Computed values

Ag₃Ni₃Sn₂ in No. 6 by revPBE => electronic DOS in a window of about ±0.2 eV centered on the Fermi energy 0.473 states/eV per atom
Co₃FeNi₂ in No. 156 by PBEsol => calculated E_gap 0.0 eV